First-principles data

| compound | space group | functional | remark | result |
|---|---|---|---|---|
| amorphous nickel-calcium-silicon (70 at.% Ni, 15 at.% Ca and 15 at.% Si) | - | r2SCAN | a learned potential made the glass; the density missed its lab check | Young's modulus 91.805 GPa; mean coordination by solid-angle shells 11.617; mean bond length by solid-angle shells 2.638 Å |
| Y4ZrSi3 | P-31m, trigonal | r2SCAN | - | Young's modulus 141 GPa |
| amorphous Mo72Al28 | - | r2SCAN | a learned potential made the glass; the density missed its lab check | Young's modulus 150.271 GPa |
| amorphous iron-hafnium-boron (78 at.% Fe, 8 at.% Hf and 14 at.% B) | - | r2SCAN | a learned potential made the glass; the density missed its lab check | Young's modulus 132.290 GPa; mean coordination by solid-angle shells 12.205; mean bond length by solid-angle shells 2.549 Å |
| amorphous iron-niobium-boron (69 at.% Fe, 8 at.% Nb and 23 at.% B) | - | r2SCAN | a learned potential made the glass; the density missed its lab check | Young's modulus 165.768 GPa; mean coordination by solid-angle shells 12.080; mean bond length by solid-angle shells 2.486 Å |
| amorphous copper-tantalum-silicon (67 at.% Cu, 28 at.% Ta and 5 at.% Si) | - | r2SCAN | a learned potential made the glass | Young's modulus 106.478 GPa |
| amorphous zirconium-aluminum-tantalum (78 at.% Zr, 13 at.% Al and 9 at.% Ta) | - | r2SCAN | a learned potential made the glass | Young's modulus 65.084 GPa |
| Zr2Ru5Si3 | Cmc21 | r2SCAN | - | Young's modulus 234 GPa; universal anisotropic index 0.29 |
| amorphous Zr64Ti17Al12W7 | - | r2SCAN | a learned potential made the glass | Young's modulus 69.273 GPa |
| amorphous nickel-titanium-phosphorus (63 at.% Ni, 21 at.% Ti and 16 at.% P) | - | r2SCAN | a learned potential made the glass; the density missed its lab check | Young's modulus 121.788 GPa; mean coordination by solid-angle shells 11.863; mean bond length by solid-angle shells 2.544 Å |
| amorphous zirconium-niobium (79 at.% Zr and 21 at.% Nb) | - | r2SCAN | a learned potential made the glass | Young's modulus 52.862 GPa |